Simulation summary

PtS<sub>2</sub>, 2D form, both in-plane lattice constants changed by +1% by HSE06 -> ionization energy 7.0 eV
Ag<sub>5</sub>Ti<sub>2</sub>F<sub>13</sub> (C2/m, no. 12), +0.5% biaxial strain parallel to (001) by PBEsol -> lattice constant a 11.29 Å, lattice constant b 5.762 Å, lattice constant c 8.314 Å, density 5.441 g/cm³, mean distance to the nearest neighbour 2.057 Å, shortest distance from Ag to its first shell of neighbours 2.341 Å